tetragonal MgSnSTe (P4/mmm), P = 1.5 GPa by DFT-PBE → cell length a 4.099 Å, lattice parameter c 6.036 Å, D_calc 4.955 g/cc, mean nearest-neighbor separation 2.899 Å
wurtzite BAs (P6_3mc) by PBE0 → calculated lowest direct bandgap 3.757 eV; vs expt.: BAs (F-43m): smallest direct gap 4.12 eV (298 K, ellipsometry)
rhombohedral ordered W0.5Mo0.5 (R3), uniaxial strain ε = +1% along [1-100] by PET-OMat-S (machine-learned potential) → strain energy 1.258 meV/atom, stress along the uniaxial loading direction (positive for tension) 2.429 GPa
HfSSe (P3m1) by PBE+D3(BJ) → Hill-averaged shear modulus G_H 27.13 GPa, Young's modulus E in the Hill approximation 65.58 GPa, second-order elastic constant C11 130.4 GPa, second-order elastic constant C12 24.80 GPa, second-order elastic constant C13 8.39 GPa